Simulation summary

monoclinic HfO2, tungsten in an interstitial position, charge +1, spin 1/2, about C1 symmetry, nucleus: Hf with 7 O at 2.10 to 2.26 Å and 1 W at 2.84 Å, 2.84 Å from the atom with the most spin by r²SCAN on HSE06 geometries (remark: hardly checked against measurements for such a metal; the isotropic part lacks core polarization) => ¹⁷⁷Hf isotropic hyperfine parameter a_iso -6.23 MHz, axial hyperfine constant b of hafnium-177 with A∥ = a + 2b -0.37 MHz